Crystal  Symmetry  Method  E_f [eV per atom]
Ti5Ru  P63/mmc  r²SCAN  -0.17
Ba2BiNiO6  Fm-3m  r²SCAN+U  -1.91
Co3 Ti1  R3̄m, rhombohedral  r²SCAN  -0.14
Au3 Ni1  I4/mmm, tetragonal  r²SCAN  0.10
Mn2 Rh1 V1  P4/mmm, tetragonal  r²SCAN  -0.41
Ba3 Cd4 La1  P4/mmm, tetragonal  r²SCAN  -0.35
Ag1 Au1 La1 Y1  Amm2, orthorhombic  r²SCAN  -0.58
C₁₈H₁₂N₆O₄Zn  C2, monoclinic  r²SCAN+rVV10  -0.18
Ga2 Mg1 O6 Sn1  R3, rhombohedral  r²SCAN  -2.18
Hf1 Rh1 Ru1 Ti1  F4̄3m, cubic  r²SCAN  -0.80
C₅H₉N₂O₈Y  C222₁, orthorhombic  r²SCAN+rVV10  -1.09
Ag2 Cu1 Pt1  Pmm2, orthorhombic  r²SCAN  -0.01
Au1 Er1 Sn1  P6₃mc, hexagonal  r²SCAN  -0.89
Al7 Cu1 Sr2  P4̄m2, tetragonal  r²SCAN  -0.25
Eu3Au  Pnma  r²SCAN  -0.49
Al4 Sr1 Y1  F4̄3m, cubic  r²SCAN  -0.39